Calculated properties

When rhombohedral lithium hexafluorobismuthate (space group R$\bar{3}$) is calculated with PET-MAD-S 1.6 (machine-learned potential), the bulk modulus is 21 GPa.
When Ge4WPbO8 (space group P2/m) is calculated with RPBE (remark: doubtful: it includes the strain energy of another functional's geometry), the E$_{f}$ is -1.09 eV per atom.